Compound & Symmetry & Theory & Remark & Result \\
\hline
YGe₂NbO₈ & I-4 & DFT (LDA) & doubtful: it includes the strain energy of another functional's geometry & E_f -2.72 eV atom⁻¹ \\
SrPbNb₂O₈ & C2/m & mBEEF & - & cell volume per atom 17.4 A^3/atom \\